DFT results

compound  space group  case  theory  mean density of states in a window of roughly ±0.2 eV centred on EF [states/eV per atom]
Pt₂Si  P6₃/mmc, no. 194  under 6 GPa  r2SCAN  0.373